Formula; Symmetry; Case; Theory; Remark; Formation energy [eV]
Ge4SSe2Te; R3m; neutral Ge vacancy (site 4 of 4), 32-atom cell, from the pure elements; optB88-vdW; doubtful: it includes the strain energy of another functional's geometry; 0.85
BN; No. 187; Va_B[0] (site 2 of 2), 36-atom cell, N-rich; rev-vdW-DF2; -; 7.33